First-principles data

With HSE06 hybrid DFT, we obtain for NaAlSe2 (I-42d, #122) (under uniaxial strain of +0.8% in the [110] direction) a calculated energy gap of 3.68 eV.
With r2SCAN meta-GGA, we obtain for SnGe (C2/m) (-0.8% biaxial strain in the (001) plane) a lattice constant a of 14.19 angstrom, a b lattice parameter of 4.299 angstrom, a lattice parameter c of 7.550 angstrom, a theoretical density of 5.593 g cm⁻³, an average nearest-neighbor distance ⟨dNN⟩ of 2.554 angstrom and a shortest Sn–X distance (X in the first shell) of 2.643 angstrom.
With N12-SX, we obtain for BaMgAg2V2O8 (P-3) a calculated energy gap of 4.26 eV.
With HSE06 hybrid DFT, we obtain for tetragonal strontium zirconium trioxide (I4/mcm, #140) (external pressure of 3 GPa) a calculated energy gap of 5.31 eV.